Computed values

formula, symmetry, case, theory, defect formation energy [eV]
Hf4BC3, Pm-3m, "neutral Hf vacancy (next to 6 C), 32-atom cell, from the pure elements", GGA-PBEsol, 9.99